With r2SCAN+rVV10//rev-vdW-DF2, we obtain for Al(C2H5)(acac)* → Al(C2H5)* + acac* over the Al-terminated Ni2Al3(10-11) slab (acac: acetylacetonate) (remark: this method puts whole depositions too far uphill) a ΔE_r (each adsorbed species calculated separately) of 0.19 eV. Calculations on the reaction GeCl3* + H* → GeCl2* + HCl(g) (elimination from an adsorbed fragment; the group's Cl leaves with the other site's H, and its Ge atom bonds to that site) at two bonded surface atoms (Ge-GeCl3 and Ge-H) on Si(110) with all other surface sites terminated by H (cell area 1.25 nm²) with HSE06-D3(BJ)//r2SCAN+rVV10 (remark: not checked against measurements) yield an energy of reaction including desorption of the gaseous product of 2.08 eV, a ΔE to the adsorbed products (before desorption) of 1.81 eV and a ΔE for desorption of the volatile product of 0.27 eV. Calculations on the elementary step CH2CH2C(O)CHCCCH* + * → CH2CH2CO* + CHCCCH* on Ir(100) with optB88-vdW//rev-vdW-DF2 (remark: not checked against measurements) yield a ΔE_r (each adsorbed species calculated separately) of -0.46 eV. Calculations on the reaction Ti(CH3)2Cp2* + H* → Ti(CH3)Cp2* + CH4* on Si-terminated TiSi(210) (axes b < c < a) with r2SCAN+rVV10//rev-vdW-DF2 (remark: this method puts whole depositions too far uphill) yield a ΔE_r (each adsorbed species calculated separately) of -0.93 eV. Calculations on the surface reaction CH3OH* → CH3O* + H* on the (111) face of rhodium at an initial methylcyclopentadienyl (MeCp) coverage of 1.9 nm⁻² (supercell area of 1.57 nm²) with optB88-vdW//rev-vdW-DF2 (remark: not checked against measurements) yield a ΔE_r (each adsorbed species calculated separately) of -0.11 eV. With optB88-vdW//rev-vdW-DF2, we obtain for AlCl3I* → AlCl3* + I*, Al/Cu-terminated η2-CuAl(001), axes b < c < a (remark: this method puts whole depositions too far uphill) a ΔE_r (each adsorbed species calculated separately) of -0.36 eV. Calculations on the reaction SiH2Cl2* → SiH2Cl* + Cl* on Si-terminated TaSi2(10-12) precovered with 6.5 I per nm² (1.53 nm² cell) with optB88-vdW//rev-vdW-DF2 (remark: not checked against measurements; the surface itself rearranges; an adsorbed state may be short-lived; it may split as it lands; the search may have missed a lower arrangement of the layer) yield a ΔE_r (each adsorbed species calculated separately) of 1.43 eV. Calculations on the reaction CH3NCH2* → CH3N* + CH2* on Co/Si-terminated CoSi2(110) with r2SCAN+rVV10//rev-vdW-DF2 (remark: not checked against measurements) yield a ΔE_r (each adsorbed species calculated separately) of -0.89 eV.